Calculated properties

At the HSE06 hybrid DFT level, As1 Ba1 F1 Mg1 (P4/nmm) shows a calculated band gap E_g of 2.20 eV.